Calculated properties

Formula, Space group, Theory, Result
Ag2ZnGeTeS3, P1, r2SCAN+rVV10, formation energy per atom -0.38 eV per atom
CdZnSe2, P-4m2, DD-RSH-CAM with spin-orbit coupling, "calculated DD-RSH-CAM direct–fundamental gap difference Eg,dir − Eg 0.00 eV"